Within LAK on r2SCAN geometries, rutile GeO2 (P42/mnm) with Sn at 6.25% of the Ge positions and a dopant density of 2.2 × 10²¹ /cm³ (without spin-orbit coupling, periodic arrangement of neutral dopant atoms, undoped bulk r2SCAN cell dimensions) (remark: not checked against measurements) is found to have an electron–dopant scattering potential (rms matrix element × cell volume) for states 0.90 Å⁻¹ apart and 1.89 eV from the band edge of 3 eV Å³.